DFT results

CH2OH adsorbate on the Al/Ru-terminated RuAl(110) facet by rev-vdW-DF2 → r(O–H) within the adsorbate 0.98 Å
a-Si2N2O, reaction Si-N + H2S → Si-SH + H-N of one molecule with one Si-N bond, single bond of length 1.72 Å chosen for a low saddle-point energy, nearest neighbours 1 O and 3 N for the attacked Si and 3 Si for the leaving N, angles to the bond at the latter 87° and 122° by rev-vdW-DF2 on r2SCAN+rVV10 geometries (remark: the same calculation in r2SCAN+rVV10 missed its lab check on reaction energies; a learned potential made the glass; the attacked bond doesn't fully break) → ΔE_rxn (vs. free molecule + empty glass, negative = favourable) 0.72 eV